Calculated properties

HSE06 gives Zr4Pd2Bi3Sb3 (Fmm2) (remark: doubtful: it includes the strain energy of another functional's geometry) a formation energy of -0.6 eV/atom.